TaCo₂B₄ (space group Immm)
functional: r2SCAN
square root of the per-axis mean-square displacement (MSD) of Ta at 298 K: 0.041 Å
square root of the per-axis mean-square displacement (MSD) of Co at 298 K: 0.054 Å
square root of the per-axis mean-square displacement (MSD) of B at 298 K: 0.060 Å

Rb₂Gd₄Cu₄S₉ (space group C2/m)
functional: r2SCAN
square root of the per-axis mean-square displacement (MSD) of Rb at 298 K: 0.124 Å
square root of the per-axis mean-square displacement (MSD) of Gd at 298 K: 0.084 Å
square root of the per-axis mean-square displacement (MSD) of Cu at 298 K: 0.130 Å
square root of the per-axis mean-square displacement (MSD) of S at 298 K: 0.091 Å

CrNbN (space group P4/nmm)
functional: r2SCAN
square root of the per-axis mean-square displacement (MSD) of Cr at 298 K: 0.055 Å
square root of the per-axis mean-square displacement (MSD) of Nb at 298 K: 0.051 Å
square root of the per-axis mean-square displacement (MSD) of N at 298 K: 0.059 Å

LiSrFeF₆ (space group P2₁/c)
functional: r2SCAN+U
square root of the per-axis mean-square displacement (MSD) of Li at 298 K: 0.132 Å
square root of the per-axis mean-square displacement (MSD) of Sr at 298 K: 0.093 Å
square root of the per-axis mean-square displacement (MSD) of Fe at 298 K: 0.089 Å
square root of the per-axis mean-square displacement (MSD) of F at 298 K: 0.122 Å